Calculated properties

* interstitial H in amorphous In-Zn oxide (In:Zn = 1:2), 156-atom sample no. 7, Fermi level at the conduction band minimum, against ½H2: HSE06 (relaxed in HSE06) (remark: a learned potential made the glass; not checked against measurements) E_form at the most stable site (q = -1, hydride only for q = -1) 0.79 eV
* acac ligand fragmentation (acac* → CH3C(O)CHC(CH2)O* + H*) on Rh(111), acac: acetylacetonate: rev-vdW-DF2 (remark: this method missed its lab check) forward barrier Ea,fwd, referenced to the adsorbed reactant 0.39 eV